{"compound": "WMoRhCu", "space_group": "Pmmm, No. 47", "system": "on the lattice of WMoRhPt", "method": "PBEsol", "density of states N(E) averaged over approximately E_F ± 0.2 eV [states/eV per atom]": 0.997, "mean Fermi velocity ⟨v_F⟩ [10⁵ m/s]": 3.441, "polarization-averaged intraband plasma energy [eV]": 5.761, "ρ_0λ averaged over transport directions [10⁻¹⁶ Ω m²]": 6.816}